Cu2SrSb2 (P4/nmm), Cd_{Sb} center (5-fold site), doped with 25% cadmium; r2SCAN; DOS within ~0.4 eV of EF: 0.391 states/eV per atom
Fe2CoAl (P4/mmm), neutral Co vacancy, 32-atom cell, from the pure elements; SevenNet-0 (machine-learned potential); defect formation energy: 1.16 eV
ordered Hf0.5Ti0.5S2 (P2/m); rev-vdW-DF2; atomic volume: 20.1 A^3/atom
(110)-oriented GaNiRuTi surface (P4mm), slab thickness = 4.3 Å; PET-MAD-S 1.6 (machine-learned potential); E_surf: 1.78 J m-2
scandium tantalate (C2/c), V_{O} (q = 0) center (4-fold site), 24-atom supercell; PBE; average nearest-neighbor outward relaxation at the defect site: -0.016 Å; max. displacement of host atoms: 0.163 Å
(100)-oriented Al3CoRu2 surface (Cmmm), slab thickness = 4.1 Å; PBEsol; E_surf: 2.60 J m-2
AlGa3N3P (P3m1), In_{Ga} center (site 3 of 3), on 1 of 12 sublattice sites; PBEsol; DOS within ~0.4 eV of EF: 0.064 states/eV per atom
NbLuSe4 (P-6m2), Mo_{Nb} center, -1% biaxial strain in the (0001) plane, 1/4 doping; PBE+D3(BJ); unit-cell parameter a: 3.492 Å; c-axis lattice parameter: 12.98 Å; ⟨dNN⟩ (dopant site, 6-fold coordination): 2.571 Å; ΔV_atom/V_atom: -0.463 %
lithium chloride, slab model of the (10-10) surface, thickness ≈ 14 Å, F substituted for the outermost Cl; HSE06@PBE; computed Eg^dir: 6.988 eV
ZrHfYLi (P3m1), Li_{i} (q = 0) center, 36-atom supercell; r2SCAN (remark: doubtful: the cells may differ in a second way, such as a distortion that only some of them made, so their differences needn't come from the stated change); DOS within ~0.4 eV of EF: 0.946 states/eV per atom
rock-salt zirconium mononitride (Fm-3m); r2SCAN; DOS within ~0.4 eV of EF: 0.304 states/eV per atom
InScSi2O7 (C2); r2SCAN; CBM effective mass: 0.54 m₀